DFT results

| compound | symmetry | expt. | method | result |
|---|---|---|---|---|
| B1 Ir3 Sb1 | P1 | - | r²SCAN+rVV10 | magnetic moment 0.0 μB/atom |
| tin monotelluride (SnTe) | R-3m | SnTe (NaCl type, Fm-3m): band gap 0.18 eV (at L) | r²SCAN+rVV10 | calculated band gap 0.0 eV |
| Fe8BeB15 | P1 | - | r²SCAN | density 5.97 g/cm³; energy above competing phases 105 meV/atom; cohesive energy 5.69 eV/atom; states at Fermi level 0.36 per eV per atom |
| O6 Re2 Ru1 | P4_2/mnm | - | r²SCAN | magnetic moment 0.0 μB/atom |